| formula | space group | functional | density of states within about 0.2 eV of the Fermi level [states/eV per atom] |
|---|---|---|---|
| WMo3Ag2Pt2 | #25 | AM05 | 0.556 |